r²SCAN+rVV10 gives a (0001)-oriented Hf<sub>2</sub>S surface (space group P6<sub>3</sub>/mmc, no. 194) an E<sub>vac</sub> − E<sub>F</sub> of 4.99 eV.

r²SCAN gives Nd<sub>3</sub>CuGeS<sub>7</sub> (space group P6<sub>3</sub>, no. 173) a mean atomic volume of 21.9 Å^3/atom.